Within PBEsol with a tuned U, a hole polaron in corundum Ga₂O₃ strained by −2.5% and −2% is found to have an energy gain upon self-trapping of 0.394 eV, a migration energy Em of 0.367 eV and an optical trap energy of 1.96 eV.